Computed values

| compound | symmetry | theory | result |
|---|---|---|---|
| (101) chalcopyrite LiGaTe2 surface | - | r²SCAN | surface energy γ 0.36 J/m^2 |
| BaSiO3 | C2/c, #15 | r²SCAN | high-frequency dielectric constant ε_∞ (r2SCAN) 2.69 |